First-principles data

Q: What does MACE-MPA-0 (machine-learned potential) give for the (010) Hf2CuAl3 surface [Cm] (film thickness 6.4 Å)?
A: The E_surf is 1.60 J/m2.

Q: What does PET-OMat-S (machine-learned potential) give for the (010) Ag2Cu3Al5 surface [C2/m] (film thickness 8.3 Å)?
A: The E_surf is 1.06 J/m2.